DFT results

compound	space group	functional	remark	enthalpy of mixing ΔH_mix from the Pmmn end members LiGeNO and LiZrNO [meV atom⁻¹]
Li2ZrGeN2O2	Pmm2	WC	doubtful: it includes the strain energy of another functional's geometry	113.1